Relaxed structures from a DFT study of interstitial Fe in HfZrO4 (P-1)

They can include metastable forms and reference structures, such as a clean host or a free molecule. Learned potentials proposed many of the starting structures, and made any amorphous part.

A periodic cell (FeHf12O48Zr12, charge +4, atomic moments summing to 3.8 μB), relaxed in r2SCAN with forces of up to 0.32 eV/Å left:
73
Lattice="-6.0065 5.1987 -5.2178 -6.0416 -5.2094 -5.2139 -3.3502 0.0228 10.493" pbc="T T T"
O -8.571 -0.831 -7.032
Zr -10.362 0.083 -6.696
Hf -7.457 -2.382 -6.359
O -9.057 1.82 -6.195
O -10.938 -1.316 -5.282
O -6.402 -3.986 -5.196
O -11.31 1.27 -5.114
O -6.187 1.271 -5.066
O -8.099 -1.785 -4.415
O -8.061 3.425 -4.438
Hf -5.022 -2.838 -4.324
Hf -9.839 -2.833 -4.09
Hf -9.839 2.439 -4.09
Zr -12.039 -0.226 -3.667
Zr -6.968 -0.219 -3.688
O -8.658 0.871 -3.49
O -5.233 -1.456 -2.711
O -10.444 -1.356 -2.695
O -5.3 3.824 -2.667
O -5.872 -3.899 -2.538
O -5.8 1.321 -2.471
O -10.935 1.368 -2.47
O -2.5 -1.058 -1.832
O -7.582 -0.861 -1.794
O -7.641 4.297 -1.773
O -12.733 -0.836 -1.743
Zr -14.452 0.243 -1.51
Zr -9.355 0.207 -1.499
Zr -4.306 0.241 -1.471
Hf -6.468 -2.41 -1.055
Hf -6.487 2.782 -1.038
O -8.169 -3.466 -0.779
O -8.202 1.738 -0.769
O -3.079 1.716 -0.828
O -9.994 -1.259 -0.082
O -4.866 -1.277 -0.087
O -5.389 1.268 0.146
O -10.517 1.286 0.151
O -7.181 -1.728 0.834
O -7.214 3.475 0.843
O -12.304 -1.708 0.892
Hf -8.895 -2.774 1.102
Hf -8.914 2.42 1.119
Zr -11.077 -0.234 1.535
Zr -6.028 -0.198 1.563
Zr -0.93 -0.233 1.575
O -7.741 -4.288 1.838
O -2.649 0.846 1.808
O -7.802 0.87 1.859
O -12.883 1.065 1.895
O -4.449 -1.359 2.535
O -9.583 -1.312 2.536
O -9.509 3.908 2.604
O -10.083 -3.815 2.733
Fe -12.366 2.613 2.669
O -4.939 1.364 2.759
O -10.153 1.466 2.775
O -6.725 -0.861 3.555
Zr -3.344 0.235 3.732
Zr -8.415 0.227 3.753
Hf -5.544 -2.431 4.154
Hf -5.543 2.841 4.155
Hf -10.36 2.848 4.391
O -7.322 -3.415 4.503
O -7.284 1.794 4.479
O -9.196 -1.262 5.131
O -4.072 -1.261 5.179
O -4.445 1.325 5.347
O -8.98 3.996 5.262
O -6.325 -1.812 6.259
Hf -7.925 2.391 6.425
Zr -5.02 -0.074 6.761
O -6.812 0.839 7.096

A periodic cell (FeHf12O48Zr12, atomic moments summing to 2.1 μB), relaxed in r2SCAN with forces of up to 0.20 eV/Å left:
73
Lattice="-6.0065 5.1987 -5.2178 -6.0416 -5.2094 -5.2139 -3.3502 0.0228 10.493" pbc="T T T"
O -8.529 -0.871 -7.001
Zr -10.276 0.2 -6.703
Hf -7.376 -2.408 -6.304
Hf -7.251 2.847 -6.189
O -9.035 1.747 -6.08
O -10.923 -1.275 -5.292
O -6.333 -3.938 -5.11
O -11.368 1.281 -5.078
O -6.238 1.278 -5.073
O -8.12 -1.751 -4.39
O -8.093 3.467 -4.368
Hf -9.835 -2.819 -4.102
Hf -9.827 2.409 -4.119
Zr -6.948 -0.216 -3.686
Zr -12.046 -0.221 -3.649
O -8.672 0.881 -3.416
O -10.454 -1.358 -2.688
O -5.386 -1.354 -2.713
O -5.306 3.829 -2.664
O -5.854 -3.853 -2.462
O -5.832 1.348 -2.461
O -10.951 1.381 -2.447
O -7.66 -0.858 -1.759
O -2.496 -0.909 -1.782
O -12.709 -0.821 -1.689
O -7.622 4.332 -1.75
Zr -9.381 0.234 -1.47
Zr -4.231 0.215 -1.511
Zr -14.475 0.243 -1.427
Hf -6.48 -2.373 -1.059
Hf -6.468 2.809 -1.032
O -8.18 -3.459 -0.772
O -3.061 1.744 -0.797
O -8.212 1.754 -0.76
O -10.02 -1.266 -0.069
O -4.896 -1.276 -0.101
O -5.375 1.286 0.142
O -10.575 1.311 0.211
O -7.214 -1.732 0.841
O -12.312 -1.826 0.888
O -7.198 3.481 0.859
Hf -8.932 -2.824 1.133
Hf -8.962 2.447 1.151
Zr -6.05 -0.193 1.535
Zr -11.158 -0.301 1.563
Zr -0.876 -0.214 1.566
O -12.997 0.768 1.728
O -7.795 0.884 1.832
O -2.623 0.88 1.821
O -7.749 -4.305 1.851
Fe -11.7 2.294 2.064
O -4.456 -1.339 2.507
O -9.556 -1.369 2.557
O -9.381 3.919 2.643
O -10.074 -3.834 2.781
O -10.083 1.385 2.798
O -4.938 1.366 2.753
O -6.747 -0.83 3.46
Zr -3.346 0.242 3.735
Zr -8.472 0.239 3.751
Hf -5.593 -2.349 4.139
Hf -5.556 2.808 4.18
O -7.328 -3.374 4.445
O -7.295 1.767 4.462
O -4.01 -1.267 5.132
O -9.188 -1.247 5.152
O -9.062 3.977 5.254
O -4.444 1.285 5.361
O -6.457 -1.618 6.024
Hf -8.162 -2.768 6.325
Hf -8.009 2.381 6.404
Zr -5.069 -0.236 6.831
O -6.859 0.867 7.092

A periodic cell (FeHf12O48Zr12, charge +1, atomic moments summing to 2.9 μB), relaxed in r2SCAN with forces of up to 0.11 eV/Å left:
73
Lattice="-6.0065 5.1987 -5.2178 -6.0416 -5.2094 -5.2139 -3.3502 0.0228 10.493" pbc="T T T"
O -8.549 -0.873 -7.029
Zr -10.296 0.182 -6.724
Hf -7.405 -2.393 -6.338
Hf -7.17 2.805 -6.163
O -8.98 1.697 -5.997
O -10.925 -1.281 -5.294
O -6.351 -3.964 -5.162
O -11.359 1.283 -5.107
O -6.2 1.271 -5.066
O -8.101 -1.758 -4.399
O -8.058 3.438 -4.364
Hf -9.83 -2.817 -4.099
Hf -9.809 2.392 -4.104
Zr -12.039 -0.22 -3.67
Zr -6.934 -0.221 -3.681
O -8.646 0.873 -3.403
O -10.45 -1.355 -2.692
O -5.313 -1.366 -2.729
O -5.3 3.84 -2.68
O -5.879 -3.862 -2.517
O -10.95 1.365 -2.465
O -5.811 1.355 -2.466
O -7.621 -0.863 -1.769
O -7.618 4.333 -1.751
O -12.744 -0.853 -1.741
O -2.475 -0.878 -1.74
Zr -14.487 0.226 -1.488
Zr -9.364 0.227 -1.479
Zr -4.254 0.242 -1.483
Hf -6.466 -2.392 -1.067
Hf -6.46 2.813 -1.047
O -8.187 -3.452 -0.789
O -8.185 1.748 -0.766
O -3.072 1.761 -0.808
O -10.014 -1.27 -0.079
O -4.87 -1.283 -0.099
O -5.369 1.279 0.143
O -10.514 1.292 0.163
O -7.199 -1.739 0.83
O -12.309 -1.754 0.873
O -7.196 3.461 0.854
Hf -8.923 -2.805 1.112
Hf -8.917 2.402 1.132
Zr -11.129 -0.234 1.547
Zr -6.019 -0.217 1.544
Zr -0.895 -0.217 1.554
O -7.764 -4.324 1.816
O -12.909 0.883 1.801
O -7.764 0.872 1.833
O -2.638 0.863 1.807
O -4.433 -1.356 2.53
O -9.572 -1.347 2.531
O -9.502 3.871 2.584
O -10.082 -3.831 2.746
Fe -12.363 2.612 2.666
O -10.073 1.375 2.792
O -4.933 1.363 2.757
O -6.737 -0.863 3.467
Zr -8.45 0.23 3.746
Zr -3.343 0.229 3.735
Hf -5.574 -2.383 4.168
Hf -5.553 2.825 4.163
O -7.325 -3.428 4.429
O -7.283 1.767 4.463
O -9.183 -1.262 5.131
O -4.024 -1.274 5.172
O -9.031 3.974 5.228
O -4.457 1.29 5.359
O -6.403 -1.687 6.06
Hf -8.213 -2.796 6.23
Hf -7.977 2.401 6.403
Zr -5.086 -0.173 6.789
O -6.833 0.882 7.094

A periodic cell (FeHf12O48Zr12, charge +1, net moment 3 μB), relaxed in HSE06:
73
Lattice="-6.0065 5.1987 -5.2178 -6.0416 -5.2094 -5.2139 -3.3502 0.0228 10.493" pbc="T T T"
O -8.545 -0.888 -7.031
Zr -10.252 0.216 -6.721
Hf -7.386 -2.405 -6.29
Hf -7.325 2.786 -6.26
O -9.06 1.715 -5.994
O -10.916 -1.278 -5.319
O -6.248 -3.937 -5.083
O -11.384 1.266 -5.082
O -6.252 1.261 -5.112
O -8.119 -1.748 -4.403
O -8.076 3.461 -4.381
Hf -9.837 -2.832 -4.114
Hf -9.799 2.378 -4.113
Zr -12.048 -0.216 -3.686
Zr -6.916 -0.237 -3.7
O -8.613 0.869 -3.396
O -10.462 -1.357 -2.707
O -5.324 -1.345 -2.727
O -5.318 3.852 -2.714
O -5.826 -3.859 -2.474
O -10.915 1.33 -2.478
O -5.779 1.341 -2.498
O -7.629 -0.885 -1.791
O -2.499 -0.898 -1.765
O -12.73 -0.812 -1.754
O -7.62 4.334 -1.769
Zr -9.33 0.213 -1.499
Zr -4.241 0.202 -1.52
Zr -14.447 0.231 -1.423
Hf -6.469 -2.404 -1.069
Hf -11.571 -2.321 -1.077
Hf -6.439 2.814 -1.071
O -8.22 -3.468 -0.768
O -8.166 1.732 -0.781
O -3.052 1.707 -0.802
O -10.018 -1.258 -0.084
O -4.899 -1.274 -0.105
O -10.485 1.274 0.14
O -5.363 1.255 0.126
O -12.354 -1.714 0.83
O -7.211 -1.744 0.831
O -7.167 3.451 0.846
Hf -8.927 -2.808 1.118
Hf -8.893 2.382 1.12
Zr -6.023 -0.226 1.521
Zr -0.89 -0.21 1.54
Zr -11.186 -0.209 1.55
O -7.771 -4.336 1.84
O -7.765 0.835 1.822
O -2.623 0.869 1.831
O -12.875 0.911 1.865
O -4.458 -1.351 2.532
O -9.611 -1.343 2.522
O -9.474 3.82 2.613
O -10.104 1.369 2.748
O -10.027 -3.853 2.815
O -4.95 1.334 2.768
O -6.802 -0.944 3.425
Zr -8.603 0.209 3.679
Zr -3.335 0.21 3.73
Hf -5.515 -2.449 4.166
O -7.329 1.831 4.368
O -7.265 -3.46 4.484
Fe -6.4 0.171 4.989
O -9.18 -1.268 5.143
O -3.972 -1.271 5.178
O -9.11 3.957 5.194
O -4.526 1.278 5.382
O -6.321 -1.64 6.037
Hf -8.042 -2.786 6.36
Hf -8.038 2.428 6.363
Zr -4.981 -0.217 6.965
O -6.795 0.889 7.034

A periodic cell (FeHf12O48Zr12, net moment 2 μB), relaxed in HSE06:
73
Lattice="-6.0065 5.1987 -5.2178 -6.0416 -5.2094 -5.2139 -3.3502 0.0228 10.493" pbc="T T T"
O -8.617 -0.882 -6.995
Zr -10.409 0.257 -6.855
Hf -7.389 -2.401 -6.331
Hf -7.385 2.804 -6.307
O -9.083 1.643 -5.982
O -10.905 -1.278 -5.356
O -6.304 -3.949 -5.164
O -11.588 1.365 -5.207
O -6.236 1.288 -5.107
Fe -9.277 -0.26 -4.642
O -8.156 3.476 -4.456
O -8.068 -1.838 -4.325
Hf -9.925 2.375 -4.164
Zr -12.013 -0.156 -3.72
Zr -6.861 -0.169 -3.658
O -8.554 1.023 -3.332
O -10.414 -1.322 -2.763
O -5.381 3.876 -2.772
O -5.329 -1.345 -2.724
O -5.939 -3.812 -2.592
O -10.977 1.368 -2.459
O -5.797 1.37 -2.48
O -12.776 -0.858 -1.811
O -2.555 -0.905 -1.838
O -7.672 -0.791 -1.793
O -7.659 4.341 -1.809
Zr -14.508 0.232 -1.521
Zr -4.252 0.214 -1.518
Zr -9.391 0.269 -1.464
Hf -6.543 -2.356 -1.122
Hf -6.489 2.837 -1.074
O -8.291 -3.417 -0.841
O -3.066 1.716 -0.792
O -8.197 1.761 -0.765
O -4.949 -1.255 -0.118
O -10.077 -1.228 -0.099
O -5.404 1.263 0.12
O -10.511 1.304 0.164
O -12.377 -1.679 0.831
O -7.287 -1.681 0.787
O -7.192 3.502 0.803
Hf -8.98 -2.798 1.097
Hf -3.831 2.296 1.107
Hf -8.926 2.431 1.12
Zr -6.083 -0.221 1.526
Zr -0.956 -0.235 1.459
Zr -11.191 -0.18 1.57
O -7.786 -4.278 1.812
O -2.684 0.805 1.789
O -12.903 0.945 1.84
O -7.775 0.912 1.842
O -9.641 -1.321 2.521
O -4.518 -1.332 2.51
O -9.591 3.885 2.514
O -4.958 1.368 2.741
O -10.102 -3.833 2.751
O -10.084 1.367 2.776
O -6.819 -0.87 3.422
Zr -3.379 0.221 3.715
Zr -8.503 0.255 3.738
Hf -5.585 2.853 4.145
Hf -5.618 -2.354 4.158
O -7.328 -3.46 4.44
O -7.29 1.755 4.45
O -9.176 -1.243 5.125
O -4.036 -1.247 5.124
O -9.157 3.95 5.117
O -4.512 1.292 5.358
O -6.374 -1.679 6.028
Hf -8.107 -2.777 6.303
Hf -8.035 2.423 6.339
Zr -5.17 -0.198 6.762
O -6.866 0.915 7.073

A periodic cell (FeHf12O48Zr12, charge -1, net moment 1 μB), relaxed in HSE06 with forces of up to 0.14 eV/Å left:
73
Lattice="-6.0065 5.1987 -5.2178 -6.0416 -5.2094 -5.2139 -3.3502 0.0228 10.493" pbc="T T T"
O -8.556 -0.826 -7.015
Zr -10.277 0.243 -6.728
Hf -7.408 -2.388 -6.338
Hf -7.358 2.815 -6.273
O -9.071 1.732 -5.976
O -10.955 -1.247 -5.3
O -6.487 -3.848 -5.177
O -6.285 1.24 -5.09
O -11.391 1.286 -5.06
O -8.167 -1.699 -4.427
O -8.087 3.481 -4.405
Hf -9.859 -2.805 -4.118
Hf -9.805 2.397 -4.099
Zr -6.948 -0.255 -3.684
Zr -12.068 -0.2 -3.651
O -8.645 0.889 -3.369
O -5.388 -1.372 -2.715
O -10.495 -1.337 -2.692
O -5.311 3.804 -2.695
O -5.839 1.314 -2.466
O -10.956 1.358 -2.45
O -5.87 -3.847 -2.434
O -7.688 -0.888 -1.779
O -2.53 -0.886 -1.793
O -7.636 4.336 -1.776
O -12.781 -0.847 -1.715
Zr -9.387 0.234 -1.479
Zr -4.255 0.194 -1.506
Hf -6.487 -2.377 -1.052
Hf -6.468 2.824 -1.055
O -8.208 -3.469 -0.759
O -8.184 1.738 -0.763
O -3.132 1.772 -0.842
O -10.04 -1.261 -0.087
O -4.913 -1.263 -0.09
O -5.392 1.274 0.145
O -10.498 1.291 0.153
O -7.233 -1.716 0.848
O -12.281 -1.85 0.936
O -7.204 3.477 0.853
Fe -13.654 -0.381 0.976
Hf -8.965 -2.819 1.128
Hf -8.933 2.406 1.135
Zr -0.855 -0.167 1.531
Zr -11.116 -0.188 1.602
Zr -6.047 -0.205 1.551
O -7.772 -4.315 1.836
O -7.765 0.883 1.837
O -2.631 0.927 1.832
O -12.763 1.052 1.93
O -4.457 -1.327 2.522
O -9.557 -1.342 2.56
O -9.587 3.866 2.551
O -10.126 -3.829 2.725
O -10.034 1.368 2.797
O -4.944 1.369 2.752
O -6.738 -0.804 3.46
Zr -3.343 0.239 3.712
Zr -8.532 -4.934 3.772
Zr -8.489 0.221 3.756
Hf -5.598 -2.351 4.174
Hf -5.57 2.818 4.168
O -7.38 -3.309 4.349
O -7.312 1.745 4.469
O -3.998 -1.253 5.143
O -9.185 -1.239 5.157
O -9.092 3.923 5.181
O -4.486 1.269 5.349
O -6.341 -1.712 6.047
Hf -8.122 -2.859 6.281
Hf -8.059 2.293 6.387
Zr -5.147 -0.233 6.776
O -6.887 0.81 7.076

A periodic cell (FeHf12O48Zr12, charge -2), relaxed in HSE06 with forces of up to 0.19 eV/Å left:
73
Lattice="-6.0065 5.1987 -5.2178 -6.0416 -5.2094 -5.2139 -3.3502 0.0228 10.493" pbc="T T T"
O -8.557 -0.823 -7.005
Zr -10.284 0.237 -6.741
Hf -7.401 -2.391 -6.361
Hf -7.346 2.818 -6.263
O -9.058 1.736 -5.966
O -10.959 -1.254 -5.29
O -6.51 -3.838 -5.181
O -6.293 1.239 -5.09
O -11.381 1.297 -5.064
O -8.166 -1.705 -4.431
O -8.068 3.484 -4.402
Hf -9.852 -2.806 -4.122
Hf -9.787 2.395 -4.104
Zr -6.944 -0.271 -3.687
Zr -12.064 -0.211 -3.676
O -8.639 0.884 -3.369
O -5.389 -1.383 -2.715
O -10.474 -1.335 -2.701
O -5.309 3.773 -2.66
O -5.843 1.293 -2.468
O -10.957 1.354 -2.451
O -5.914 -3.84 -2.407
O -12.788 -0.931 -1.824
O -7.691 -0.89 -1.778
O -2.529 -0.892 -1.785
O -7.635 4.338 -1.775
Zr -9.398 0.228 -1.48
Zr -4.253 0.187 -1.509
Zr -14.425 0.258 -1.378
Hf -6.474 2.817 -1.054
Hf -6.485 -2.374 -1.045
O -3.139 1.774 -0.855
O -8.188 1.728 -0.772
O -8.214 -3.459 -0.75
O -10.063 -1.262 -0.098
O -4.908 -1.259 -0.085
O -10.498 1.314 0.141
O -5.393 1.272 0.144
O -7.22 3.48 0.821
O -12.328 -1.858 0.928
O -7.235 -1.707 0.857
Fe -13.667 -0.351 1.065
Hf -8.944 2.404 1.139
Hf -8.966 -2.826 1.152
Zr -0.812 -0.147 1.535
Zr -11.215 -0.175 1.55
Zr -6.047 -0.201 1.555
O -7.748 -4.31 1.831
O -7.763 0.892 1.829
O -2.631 0.932 1.832
O -12.777 1.077 1.994
O -9.576 -1.338 2.537
O -4.453 -1.327 2.524
O -9.579 3.858 2.573
O -10.11 -3.839 2.731
O -10.043 1.373 2.791
O -4.942 1.374 2.754
O -6.725 -0.767 3.46
Zr -8.513 0.215 3.738
Zr -3.328 0.247 3.711
Hf -5.595 -2.333 4.171
Hf -5.58 2.811 4.171
O -7.416 -3.206 4.27
O -7.325 1.73 4.472
O -9.195 -1.234 5.145
O -3.985 -1.241 5.148
O -9.039 3.922 5.229
O -4.488 1.269 5.359
O -6.318 -1.723 6.049
Hf -8.122 -2.904 6.25
Hf -8.065 2.279 6.396
Zr -5.125 -0.236 6.794
O -6.882 0.801 7.077

A periodic cell (FeHf12O48Zr12, charge -2), relaxed in HSE06 with forces of up to 0.22 eV/Å left:
73
Lattice="-6.0065 5.1987 -5.2178 -6.0416 -5.2094 -5.2139 -3.3502 0.0228 10.493" pbc="T T T"
O -8.551 -0.835 -6.989
Zr -10.268 0.238 -6.758
Hf -7.396 -2.39 -6.353
Hf -7.348 2.819 -6.266
O -9.053 1.738 -5.962
O -10.958 -1.257 -5.295
O -6.48 -3.84 -5.164
O -6.296 1.24 -5.09
O -11.382 1.29 -5.07
O -8.165 -1.706 -4.423
O -8.083 3.484 -4.401
Hf -9.856 -2.804 -4.115
Hf -9.796 2.39 -4.107
Zr -6.958 -0.259 -3.681
Zr -12.061 -0.218 -3.682
O -8.649 0.888 -3.364
O -5.394 -1.372 -2.716
O -10.479 -1.334 -2.697
O -5.31 3.764 -2.684
O -5.841 1.292 -2.464
O -10.967 1.35 -2.453
O -5.907 -3.837 -2.421
O -12.81 -0.932 -1.83
O -7.695 -0.894 -1.777
O -2.53 -0.89 -1.791
O -7.644 4.331 -1.776
Zr -9.403 0.229 -1.47
Zr -4.251 0.19 -1.503
Zr -14.459 0.252 -1.426
Hf -6.47 2.818 -1.061
Hf -6.487 -2.377 -1.049
O -8.211 -3.465 -0.751
O -8.177 1.724 -0.773
O -3.127 1.761 -0.838
O -10.042 -1.272 -0.095
O -4.91 -1.261 -0.089
O -10.477 1.336 0.135
O -5.391 1.273 0.147
O -7.218 3.48 0.814
O -7.228 -1.712 0.856
O -12.31 -1.915 0.953
Hf -8.967 -2.818 1.147
Fe -13.628 -0.336 1.054
Hf -8.94 2.403 1.133
Zr -0.838 -0.156 1.539
Zr -11.203 -0.173 1.567
Zr -6.045 -0.202 1.557
O -7.755 -4.314 1.822
O -7.758 0.889 1.829
O -2.637 0.932 1.84
O -12.777 1.14 1.978
O -4.453 -1.332 2.524
O -9.551 -1.353 2.556
O -9.588 3.867 2.559
O -10.117 -3.843 2.726
O -10.027 1.382 2.798
O -4.948 1.378 2.762
O -6.724 -0.778 3.464
Zr -8.509 0.218 3.738
Zr -3.338 0.249 3.718
Hf -5.592 -2.344 4.169
Hf -5.581 2.824 4.189
O -7.413 -3.241 4.301
O -7.325 1.729 4.468
O -3.992 -1.239 5.145
O -9.194 -1.224 5.159
O -9.058 3.934 5.213
O -4.485 1.268 5.359
O -6.333 -1.712 6.036
Hf -8.127 -2.847 6.266
Hf -8.059 2.273 6.388
Zr -5.134 -0.231 6.782
O -6.894 0.781 7.076

A periodic cell (FeHf12O48Zr12, charge +2, net moment 4 μB), relaxed in HSE06:
73
Lattice="-6.0065 5.1987 -5.2178 -6.0416 -5.2094 -5.2139 -3.3502 0.0228 10.493" pbc="T T T"
O -8.571 -0.86 -7.035
Zr -10.323 0.127 -6.711
Hf -7.424 -2.383 -6.346
O -9.051 1.755 -6.069
Hf -7.119 2.823 -6.14
O -10.931 -1.292 -5.294
O -6.362 -3.978 -5.168
O -11.352 1.254 -5.099
O -6.203 1.265 -5.066
O -8.091 -1.754 -4.406
O -8.044 3.439 -4.375
Hf -9.829 -2.822 -4.092
Hf -9.818 2.399 -4.105
Zr -12.047 -0.222 -3.666
Zr -6.935 -0.223 -3.671
O -8.634 0.869 -3.421
O -5.29 -1.39 -2.724
O -10.466 -1.343 -2.695
O -5.31 3.841 -2.676
O -5.846 -3.876 -2.516
O -5.788 1.327 -2.465
O -10.936 1.357 -2.464
O -12.763 -0.851 -1.757
O -7.624 -0.865 -1.789
O -2.477 -0.902 -1.76
O -7.629 4.326 -1.763
Zr -14.476 0.231 -1.509
Zr -9.364 0.219 -1.495
Zr -4.25 0.233 -1.479
Hf -6.467 -2.394 -1.065
Hf -6.469 2.792 -1.045
O -8.186 -3.462 -0.781
O -8.195 1.732 -0.766
O -3.079 1.744 -0.808
O -10.016 -1.253 -0.086
O -4.875 -1.275 -0.097
O -10.508 1.284 0.161
O -5.367 1.262 0.151
O -7.188 -1.723 0.831
O -7.196 3.471 0.846
O -12.303 -1.736 0.873
Hf -8.913 -2.783 1.11
Hf -8.915 2.403 1.13
Zr -11.132 -0.226 1.543
Zr -6.019 -0.21 1.56
Zr -0.906 -0.221 1.574
O -7.754 -4.317 1.828
O -12.906 0.908 1.824
O -2.619 0.861 1.822
O -7.76 0.874 1.853
O -9.594 -1.318 2.529
O -4.447 -1.348 2.528
O -9.536 3.885 2.581
O -10.072 -3.833 2.741
Fe -12.366 2.613 2.669
O -10.095 1.399 2.788
O -4.917 1.352 2.76
O -6.749 -0.859 3.486
Zr -8.448 0.232 3.736
Zr -3.336 0.232 3.731
Hf -5.564 -2.39 4.169
Hf -5.554 2.831 4.157
O -7.339 -3.429 4.439
O -7.292 1.764 4.471
O -9.179 -1.256 5.13
O -4.031 -1.245 5.164
O -9.02 3.988 5.233
O -4.452 1.301 5.358
O -6.332 -1.746 6.133
Hf -8.263 -2.814 6.206
Hf -7.958 2.392 6.411
Zr -5.059 -0.118 6.776
O -6.812 0.868 7.099

A periodic cell (FeHf12O48Zr12, charge +1, net moment 1 μB), relaxed in HSE06 with forces of up to 0.18 eV/Å left:
73
Lattice="-6.0065 5.1987 -5.2178 -6.0416 -5.2094 -5.2139 -3.3502 0.0228 10.493" pbc="T T T"
O -8.527 -0.872 -7.029
Zr -10.251 0.215 -6.722
Hf -7.383 -2.409 -6.301
Hf -7.341 2.803 -6.287
O -9.077 1.737 -6.015
O -10.907 -1.276 -5.32
O -6.257 -3.953 -5.091
O -11.377 1.265 -5.081
O -6.279 1.269 -5.138
O -8.108 -1.749 -4.408
O -8.081 3.464 -4.394
Hf -9.829 -2.823 -4.112
Hf -9.811 2.385 -4.109
Zr -12.033 -0.225 -3.678
Zr -6.915 -0.228 -3.702
O -8.623 0.865 -3.411
O -10.456 -1.354 -2.703
O -5.317 -1.346 -2.731
O -5.317 3.852 -2.717
O -5.821 -3.856 -2.48
O -10.927 1.347 -2.47
O -5.776 1.337 -2.509
O -12.747 -0.872 -1.752
O -7.625 -0.873 -1.791
O -2.476 -0.862 -1.79
O -7.618 4.334 -1.775
Zr -9.344 0.222 -1.505
Zr -4.228 0.197 -1.52
Zr -14.442 0.225 -1.437
Hf -6.448 -2.387 -1.071
Hf -6.432 2.812 -1.077
O -8.171 -3.459 -0.775
O -8.163 1.734 -0.792
O -3.055 1.722 -0.815
O -10.019 -1.257 -0.09
O -4.877 -1.261 -0.102
O -10.489 1.278 0.129
O -5.359 1.261 0.132
O -12.354 -1.736 0.834
O -7.179 -1.725 0.848
O -7.163 3.459 0.83
Hf -8.894 -2.802 1.119
Hf -8.9 2.397 1.101
Zr -11.194 -0.213 1.529
Zr -6.007 -0.197 1.55
Zr -0.893 -0.222 1.535
O -7.752 -4.341 1.844
O -12.886 0.886 1.845
O -7.762 0.858 1.819
O -2.611 0.873 1.825
O -9.606 -1.337 2.51
O -4.46 -1.338 2.54
O -9.476 3.836 2.585
O -10.114 1.383 2.722
O -10.022 -3.85 2.801
O -4.92 1.346 2.762
O -6.787 -0.855 3.495
Zr -8.63 0.204 3.637
Zr -3.32 0.227 3.733
Hf -5.528 -2.401 4.172
Hf -5.516 2.841 4.154
O -7.268 1.707 4.449
O -7.274 -3.45 4.475
O -9.17 -1.274 5.143
O -3.958 -1.269 5.17
O -9.103 3.942 5.178
Fe -6.792 0.013 5.262
O -4.417 1.295 5.381
O -6.32 -1.681 6.074
Hf -8.07 -2.816 6.369
Hf -8.057 2.423 6.353
Zr -4.954 -0.184 6.889
O -6.797 0.879 7.029

A periodic cell (FeHf12O48Zr12, charge +1, net moment 3 μB), relaxed in HSE06:
73
Lattice="-6.0065 5.1987 -5.2178 -6.0416 -5.2094 -5.2139 -3.3502 0.0228 10.493" pbc="T T T"
O -8.525 -0.878 -7.027
Zr -10.246 0.211 -6.717
Hf -7.373 -2.404 -6.292
Hf -7.339 2.802 -6.279
O -9.074 1.736 -6.015
O -10.906 -1.277 -5.32
O -6.253 -3.944 -5.086
O -11.378 1.266 -5.081
O -6.278 1.271 -5.138
O -8.091 -1.746 -4.407
O -8.079 3.465 -4.39
Hf -9.824 -2.823 -4.112
Hf -9.806 2.384 -4.113
Zr -12.038 -0.222 -3.684
Zr -6.911 -0.224 -3.703
O -8.621 0.866 -3.41
O -10.457 -1.354 -2.708
O -5.311 -1.341 -2.73
O -5.32 3.853 -2.712
O -5.82 -3.856 -2.474
O -10.922 1.346 -2.474
O -5.777 1.339 -2.509
O -12.74 -0.857 -1.76
O -7.624 -0.877 -1.798
O -2.474 -0.861 -1.776
O -7.621 4.332 -1.776
Zr -9.339 0.214 -1.507
Zr -4.223 0.213 -1.508
Zr -14.435 0.228 -1.429
Hf -6.454 -2.387 -1.07
Hf -6.436 2.814 -1.074
O -8.187 -3.464 -0.776
O -8.163 1.733 -0.796
O -3.04 1.722 -0.793
O -10.025 -1.265 -0.096
O -4.882 -1.264 -0.098
O -10.486 1.271 0.121
O -5.354 1.264 0.129
O -12.363 -1.726 0.822
O -7.195 -1.724 0.825
O -7.168 3.462 0.829
Hf -8.905 -2.806 1.109
Hf -8.902 2.396 1.093
Zr -11.199 -0.217 1.522
Zr -6.013 -0.213 1.538
Zr -0.896 -0.214 1.538
O -7.754 -4.332 1.844
O -7.762 0.86 1.807
O -2.612 0.877 1.83
O -12.894 0.869 1.852
O -9.615 -1.339 2.502
O -4.459 -1.34 2.54
O -9.471 3.834 2.593
O -10.121 1.387 2.714
O -10.013 -3.848 2.809
O -4.925 1.34 2.761
O -6.817 -0.914 3.435
Zr -8.638 0.217 3.607
Zr -3.325 0.224 3.734
Hf -5.527 2.845 4.144
Hf -5.526 -2.412 4.169
O -7.293 1.744 4.415
O -7.265 -3.461 4.488
O -9.128 -1.26 5.138
O -3.958 -1.271 5.17
O -9.107 3.95 5.185
Fe -6.792 0.012 5.261
O -4.458 1.282 5.386
O -6.293 -1.721 6.109
Hf -8.059 -2.823 6.38
Hf -8.06 2.434 6.356
Zr -4.948 -0.195 6.917
O -6.769 0.937 7.089
